Computed values

Calculations on N3NbTa2(10-10) (space group P-62c) (13.6-Å-thick slab) with LDA yield an average DOS within approximately ±0.2 eV of the Fermi level of 0.391 states/eV per atom.

With PBE, we obtain for FeMnNi (space group P3m1) an average DOS within approximately ±0.2 eV of the Fermi level of 1.278 states/eV per atom and an average Fermi velocity of 2.801 10⁵ m/s.

Calculations on the (0001) surface of Mn3Ir (space group P63/mmc) (6.1 Å film) with PBE (remark: doubtful) yield an average DOS within approximately ±0.2 eV of the Fermi level of 1.725 states/eV per atom.

With r²SCAN, we obtain for the (0001) surface of BaPb3 (space group R-3m) (14.2 Å film) an average DOS within approximately ±0.2 eV of the Fermi level of 0.402 states/eV per atom.

Calculations on B2 AgMg (space group Pm-3m) with LDA yield an average DOS within approximately ±0.2 eV of the Fermi level of 0.280 states/eV per atom and an average Fermi velocity of 12.74 10⁵ m/s.

Calculations on a slab model of the (311) surface of Au (thickness: approx. 9 Å) with r²SCAN yield an average DOS within approximately ±0.2 eV of the Fermi level of 0.302 states/eV per atom.

With PBEsol, we obtain for GaHf2(101) (space group I4/mcm) (10.4-Å-thick slab) an average DOS within approximately ±0.2 eV of the Fermi level of 0.954 states/eV per atom.

With r²SCAN, we obtain for the (100) surface of Sc3CoC4 (space group Immm) (3.4 Å film) an average DOS within approximately ±0.2 eV of the Fermi level of 0.848 states/eV per atom.

Calculations on ε-Fe(11-20) (7.3-Å-thick slab) with PW91 (remark: doubtful) yield an average DOS within approximately ±0.2 eV of the Fermi level of 2.181 states/eV per atom.

With PBE, we obtain for HgSr(110) (space group Pm-3m) (8.5-Å-thick slab) an average DOS within approximately ±0.2 eV of the Fermi level of 0.911 states/eV per atom.

Calculations on AuBi3Ga2(11-20) (space group P6/mmm) (10.9-Å-thick slab) with PBE+D3(BJ) (remark: doubtful) yield an average DOS within approximately ±0.2 eV of the Fermi level of 0.383 states/eV per atom.

Calculations on Ag3Pd (space group Pm-3m) with PBE (remark: doubtful) yield an average DOS within approximately ±0.2 eV of the Fermi level of 0.273 states/eV per atom.

With PBE, we obtain for CaF2-type CoSi2(110) (7.5-Å-thick slab) an average DOS within approximately ±0.2 eV of the Fermi level of 0.638 states/eV per atom.

Calculations on bct In with PW91 yield an average DOS within approximately ±0.2 eV of the Fermi level of 0.453 states/eV per atom and an average Fermi velocity of 14.53 10⁵ m/s.

Calculations on NbW3 (space group Cmmm) with PBE yield an average DOS within approximately ±0.2 eV of the Fermi level of 0.407 states/eV per atom.

Calculations on CoHfNiSi2(100) (space group P4/nmm) (5.5-Å-thick slab) with PBEsol yield an average DOS within approximately ±0.2 eV of the Fermi level of 0.951 states/eV per atom.

Calculations on MnSi4Ta(100) (space group C2/m) (3.9-Å-thick slab) with PBEsol yield an average DOS within approximately ±0.2 eV of the Fermi level of 0.757 states/eV per atom, a spin polarisation near the Fermi level of 19.51 % and a maximum local spin moment of 1.877 μB.

Calculations on the (100) surface of AuIn4 (space group C2/m) (12.1 Å film) with rSCAN yield an average DOS within approximately ±0.2 eV of the Fermi level of 0.403 states/eV per atom.

With PBEsol, we obtain for MoN2W(100) (space group Pmm2) (12.8-Å-thick slab) an average DOS within approximately ±0.2 eV of the Fermi level of 0.553 states/eV per atom.

Calculations on a two-dimensional crystal of Se4SnTa (space group C2/m) (number of layers: 1) with PBE yield an average DOS within approximately ±0.2 eV of the Fermi level of 0.273 states/eV per atom.

With PBE, we obtain for B2 AlRh(110) (6.4-Å-thick slab) an average DOS within approximately ±0.2 eV of the Fermi level of 0.503 states/eV per atom.

Calculations on Pd6GeSi2 (space group P-62m) with r²SCAN yield an average DOS within approximately ±0.2 eV of the Fermi level of 0.225 states/eV per atom.

Calculations on AlCu3(100) (space group Pmmn) (8.5-Å-thick slab) with LDA yield an average DOS within approximately ±0.2 eV of the Fermi level of 0.379 states/eV per atom.

Calculations on PtRh(10-10) (space group R-3m) (3.9-Å-thick slab) with r²SCAN yield an average DOS within approximately ±0.2 eV of the Fermi level of 1.768 states/eV per atom.

With PBE, we obtain for AsCeS(100) (space group P4/nmm) (5.9-Å-thick slab) an average DOS within approximately ±0.2 eV of the Fermi level of 1.450 states/eV per atom, a spin polarisation near the Fermi level of 83.44 % and a maximum local spin moment of 0.417 μB.

Calculations on a two-dimensional crystal of GaSeTeTl (space group P-3m1) (number of layers: 1) with PBE+D3 yield an average DOS within approximately ±0.2 eV of the Fermi level of 0.096 states/eV per atom.

With r²SCAN, we obtain for GaLaSb2(110) (space group C2221) (8.5-Å-thick slab) (remark: doubtful) an average DOS within approximately ±0.2 eV of the Fermi level of 0.327 states/eV per atom.

Calculations on AuCoSe4(010) (space group P21/c) (12.0-Å-thick slab) with PBE yield an average DOS within approximately ±0.2 eV of the Fermi level of 0.571 states/eV per atom, a spin polarisation near the Fermi level of -1.82 % and a maximum local spin moment of 0.911 μB.

With LDA, we obtain for the (100) surface of CoPtGeSi (space group P21) (8.9 Å film) an average DOS within approximately ±0.2 eV of the Fermi level of 0.301 states/eV per atom.

Calculations on AlTi(11-20) (space group P-6m2) (5.7-Å-thick slab) with PBE yield an average DOS within approximately ±0.2 eV of the Fermi level of 0.688 states/eV per atom.

Calculations on Bi2Cu(101) (space group I4/mcm) (8.8-Å-thick slab) with PBEsol (remark: doubtful) yield an average DOS within approximately ±0.2 eV of the Fermi level of 0.511 states/eV per atom.

Calculations on a two-dimensional crystal of mackinawite (FeS) (thickness of 2 layers) with r2SCAN+rVV10 (remark: doubtful) yield an average DOS within approximately ±0.2 eV of the Fermi level of 0.484 states/eV per atom.